Computed values

## hexagonal InNiY in P-62m
r2SCAN, harmonic results
1D u_rms(Ni) at 298 K (r2SCAN): 0.098 Å